DFT results

tetragonal zirconium titanium nitride ZrTiN2 (P4/mmm, No. 123), +1% biaxial strain in the (110) plane
functional: GGA-PBEsol
volume: 10.9 Å³/atom

hexagonal zirconium nitride ZrN (P6_3/mmc, No. 194), -1% uniaxial strain along [0001]
functional: SevenNet-l3i5 (machine-learned potential)
remark: without LO-TO splitting
highest zone-center phonon: 743 cm-1

orthorhombic Sr2RhO2S2 (Imm2, No. 44), -1.5% uniaxial strain along [001]
functional: GGA-PBE
lattice constant a: 4.033 Å
lattice constant b: 4.566 Å
lattice constant c: 14.11 Å
density: 4.785 g/cm³
mean distance to the nearest neighbour: 2.279 Å
shortest distance from S to its first shell of neighbours: 2.356 Å

rhombohedral nickel oxide NiO (R-3m, No. 166)
functional: PW91
magnetic moment: 0.00 μB/atom